Simulation summary

| Crystal | Space group | Method | Calculated E_g [eV] | experimental value |
|---|---|---|---|---|
| trigonal LuHfN2Cl | P3m1 | HSE06 hybrid DFT | 3.11 | - |
| rhombohedral NiPdF6 | R-3 | DFT (PBE) | 0.77 | - |
| monoclinic SrAlSiN3 | Cc | r2SCAN meta-GGA | 3.87 | - |
| BaCuSeF | P4/nmm | r²SCANh | 2.44 | band gap 3.0 eV (P4/nmm, 298 K, bulk, undoped) |